DFT results

1. Ta on Mo's site in free-standing monolayer MoS2 (2H) under 4% biaxial tension: rev-vdW-DF2 (remark: a lower bound, as the guest's own compounds aren't counted; not checked against measurements) E^f(q = 0) at the Mo-rich limit, Ta chemical potential set by bulk bcc Ta -0.81 eV, E^f(q = 0) at the S-rich limit, Ta chemical potential set by bulk bcc Ta -3.35 eV
2. interstitial selenium within the layer of free-standing single-layer 2H-WSe2: r2SCAN+rVV10 (remark: the same atoms are lower as another defect; not checked against measurements) E^f[X^0] with μ_Se fixed at bulk elemental Se 6.11 eV, formation energy at q = 0 under tungsten-rich conditions 6.93 eV, formation energy at q = 0 under selenium-rich conditions 6.11 eV